When CaPd2GaSi [P4/nmm] is calculated with r2SCAN, the per-atom electron population of the occupied Pd(4d) states is 9.3, the occupied Pd 4d band center relative to the Fermi level is -3.85 eV, the per-atom electron population of the occupied Ga(4s) states is 1.2, the occupied Ga 4s band center relative to the Fermi level is -6.47 eV, the per-atom electron population of the occupied Ga(4p) states is 2.3 and the occupied Ga 4p band center relative to the Fermi level is -3.08 eV.